Simulation summary

Calculations on RbLiTe (P4/nmm) with EV93 yield an electron effective mass of 0.28 electron masses.